Simulation summary

the reactant complex of the gas-phase protolysis Pt(CH3)(cod)(OH) + H2O → Pt(cod)(OH)2 + CH4, singlet; cod: 1,5-cyclooctadiene by PBE0-D3(BJ)//ωB97X-D3(BJ) (remark: not checked against measurements) → enthalpy at 298 K relative to the separated reactants -39.3 kJ/mol
reactant-side complex (gas-phase ligand exchange, ZrHF<sub>3</sub> + AlH<sub>3</sub> → ZrH<sub>2</sub>F<sub>2</sub> + AlH<sub>2</sub>F), singlet by PBE0-D3(BJ)//ωB97X-D3(BJ) (remark: not checked against measurements) → enthalpy at 298 K relative to the separated reactants -146.3 kJ/mol
intermediate in the gas-phase ligand metathesis Ru(CH<sub>3</sub>)<sub>2</sub>Cl<sub>2</sub> + Al(CH<sub>3</sub>)<sub>3</sub> → Ru(CH<sub>3</sub>)<sub>3</sub>Cl + Al(CH<sub>3</sub>)<sub>2</sub>Cl, triplet, with both the old and the new bonds by r²SCAN-D4//ωB97X-D3(BJ) (remark: not checked against measurements) → enthalpy at 298 K relative to the separated reactants -91.1 kJ/mol
the product complex of the gas-phase ligand exchange Hf(CH3)F3 + Al(CH3)3 → Hf(CH3)2F2 + Al(CH3)2F, singlet by ωB97M-V//ωB97X-D3(BJ) (remark: not checked against measurements) → enthalpy at 298 K relative to the separated reactants -125.2 kJ/mol
the reactant complex of the gas-phase ligand exchange AlHCl2 + AlH3 → AlH2Cl + AlH2Cl, singlet by PBE0-D3(BJ)//ωB97X-D3(BJ) (remark: not checked against measurements) → enthalpy at 298 K relative to the separated reactants -133.4 kJ/mol
reactant-side complex (gas-phase ligand exchange, Mo(CH<sub>3</sub>)<sub>3</sub>Cl<sub>2</sub> + Al(CH<sub>3</sub>)<sub>3</sub> → Mo(CH<sub>3</sub>)<sub>4</sub>Cl + Al(CH<sub>3</sub>)<sub>2</sub>Cl), doublet by ωB97M-V//ωB97X-D3(BJ) (remark: not checked against measurements) → enthalpy at 298 K relative to the separated reactants -43.4 kJ/mol
reactant complex of the gas-phase abstraction Ti(N(CH3)2)2Cl2 + SiH3 → Ti(N(CH3)2)2Cl + SiH3Cl, doublet by r²SCAN-D4//ωB97X-D3(BJ) (remark: not checked against measurements) → enthalpy at 298 K relative to the separated reactants -17.1 kJ/mol
reactant-side complex (gas-phase ligand exchange, NiCl<sub>2</sub> + Al(C<sub>2</sub>H<sub>5</sub>)<sub>3</sub> → Ni(C<sub>2</sub>H<sub>5</sub>)Cl + Al(C<sub>2</sub>H<sub>5</sub>)<sub>2</sub>Cl), triplet by ωB97M-V//ωB97X-D3(BJ) (remark: not checked against measurements) → enthalpy at 298 K relative to the separated reactants -30.6 kJ/mol
the product complex of the gas-phase ligand exchange NbH3Cl2 + SiH4 → NbH4Cl + SiH3Cl, singlet by PBE0-D3(BJ)//ωB97X-D3(BJ) (remark: not checked against measurements) → enthalpy at 298 K relative to the separated reactants 27.8 kJ/mol
complex of Hf(CH<sub>3</sub>O)<sub>3</sub>Cl with SiH<sub>2</sub>ClOCH<sub>3</sub> formed when Hf(CH<sub>3</sub>O)<sub>4</sub> and SiH<sub>2</sub>Cl<sub>2</sub> exchange ligands in the gas phase, singlet by r²SCAN-D4//ωB97X-D3(BJ) (remark: not checked against measurements) → enthalpy at 298 K relative to the separated reactants -127.1 kJ/mol
the reactant complex of the gas-phase protolysis InF3 + CH3C(O)OH → In(CH3C(O)O)F2 + HF, singlet by PW6B95-D3(BJ)//ωB97X-D3(BJ) (remark: not checked against measurements) → enthalpy at 298 K relative to the separated reactants -145.7 kJ/mol
complex of HfClF<sub>3</sub> with SiF(CH<sub>3</sub>)<sub>3</sub> formed when HfF<sub>4</sub> and SiCl(CH<sub>3</sub>)<sub>3</sub> exchange ligands in the gas phase, singlet by PBE0-D3(BJ)//ωB97X-D3(BJ) (remark: not checked against measurements) → enthalpy at 298 K relative to the separated reactants -72.5 kJ/mol
the reactant complex of the gas-phase ligand exchange NbI5 + SiH(CH3)3 → NbHI4 + SiI(CH3)3, singlet by PBE0-D3(BJ)//ωB97X-D3(BJ) (remark: not checked against measurements) → enthalpy at 298 K relative to the separated reactants -54.1 kJ/mol
pre-reaction complex of the gas-phase protolysis GaF<sub>2</sub>I + HI → GaFI<sub>2</sub> + HF, singlet by PW6B95-D3(BJ)//ωB97X-D3(BJ) (remark: not checked against measurements) → enthalpy at 298 K relative to the separated reactants -32.3 kJ/mol